An atomically thin sheet of ordered MoSe0.5S1.5 (Cm, monoclinic) (2L) was studied in DFT (LDA) (remark: doubtful), where its valence band maximum below the vacuum level equals 5.38 eV.
A Si_{Ga} center (site 2 of 2) in Ga2AlP3 (P3m1, trigonal) (x_Si = 12.5%) was studied in DFT (PBEsol) (remark: doubtful), where its total magnetization of the cell equals 0.219 Bohr magnetons and its largest on-site spin moment equals 0.016 Bohr magnetons.
Within DFT (PBEsol), B27 TiSi is found to have a volume per atom of 14.6 A^3/atom.
A Ni_{S}^{0} center in Ni3S4 (I4_1/amd, tetragonal) (28-atom supercell) was studied in DFT (r2SCAN), where its density of states within about 0.4 eV of the Fermi energy equals 0.512 states/eV per atom.
ordered Ga0.5Al0.5As (P3m1, trigonal) was studied in hybrid DFT (HSE06), where its calculated band gap equals 1.55 eV.
wurtzite ZnS (P6_3mc, hexagonal) was studied in PET-OMat-S (machine-learned potential), where its formation enthalpy equals -0.82 eV/atom. In experiments on ZnS (zinc blende, F-43m), the formation enthalpy is -203 kJ/mol, or -1.05 eV/atom (298 K).
NaTaN2(11-20) surface (R-3m, rhombohedral) (slab thickness = 6.2 Å) was studied in DFT (r2SCAN), where its CBM depth below vacuum equals 2.16 eV.
HInO2(100) surface (Pmn2_1, orthorhombic) (slab thickness = 4.9 Å) was studied in AM05 (remark: doubtful: it includes the strain energy of another functional's geometry), where its surface energy σ equals 1.37 J/m².
Nb3CN2 (C2/m, monoclinic) was studied in DFT (PBEsol), where its density of states within about 0.4 eV of the Fermi energy equals 0.404 states/eV per atom.
Within PET-MAD-S 1.6 (machine-learned potential), Ti2N (R-3m, rhombohedral) is found to have a bulk modulus B of 167 GPa.
MoVS2Se2 (P3m1, trigonal) was studied in DFT (LDA), where its density of states within about 0.4 eV of the Fermi energy equals 0.383 states/eV per atom, its spin polarization P close to the Fermi level equals -9.46 % and its largest on-site spin moment equals 0.407 Bohr magnetons.
ordered Mg0.125Zn0.125Cd0.75S0.375Se0.625 (Cm, monoclinic) was studied in DFT (PBE), where its directional harmonic mean hole mass ⟨1/m_h*⟩⁻¹ equals 0.309 m0 and its alloy formation enthalpy from the Cm parent compounds Mg2Cd6S3Se5 and Zn2Cd6S3Se5 equals -0.255 meV per atom.
Within DFT (PBE), RuIr(11-20) surface (P-6m2, hexagonal) (slab thickness = 9.6 Å) is found to have a workfunction of 4.73 eV.
Within DFT (PBEsol), a neutral Ti vacancy (site 2 of 2) in Ba2SrTi3O9 (Pm) (30-atom cell, from the pure elements) (remark: doubtful: it relaxed to a cell whose proportions differ from the given one's by over 8%) is found to have an E_form of 14.91 eV.
TaAg4W3 (Im-3m, cubic) was studied in EAM (force field), where its polycrystalline shear modulus in the Voigt-Reuss-Hill approximation equals 79.19 GPa, its Young's modulus (Voigt–Reuss–Hill average) equals 215.0 GPa, its elastic stiffness constant C11 equals 306.1 GPa, its elastic stiffness constant C12 equals 225.0 GPa, its elastic stiffness constant C44 equals 123.7 GPa and its highest zone-center phonon frequency of the computed cell equals 222.5 1/cm.
SrCuZnGe2 (I-4m2) was studied in PET-OMat-S (machine-learned potential), where its polycrystalline shear modulus in the Voigt-Reuss-Hill approximation equals 35.35 GPa, its Young's modulus (Voigt–Reuss–Hill average) equals 88.92 GPa, its elastic stiffness constant C11 equals 117.6 GPa, its elastic stiffness constant C12 equals 25.35 GPa, its elastic stiffness constant C13 equals 37.55 GPa and its elastic stiffness constant C33 equals 114.8 GPa.